DFT results

Task: estimate the LDA result for ScNiZnAl (space group F-43m).
Answer: N(E) within ~0.2 eV of E_F 0.466 states/eV per atom and ⟨v_F⟩ 4.384 10⁵ m/s